With r2SCAN ΔSCF on r2SCAN+rVV10 geometries, we obtain for a surface Ga atom (bonded to 3 N, and to O of the adsorbate; 0.1 Å below the adsorbate-free surface's top heavy atom) beside intact adsorbed H2O2 on clean (10-10)-oriented GaN surface (coverage 1.01 × 10¹⁴ cm⁻²) (remark: its lab check passed, but had no case like this; its calibration, in a metal, may not carry over; at best metastable, as a reacted form is lower) a core-level Ga 2p3/2 binding energy (from the vacuum level of the adsorbate-free surface, calibrated to one measured line) of 1122.03 eV.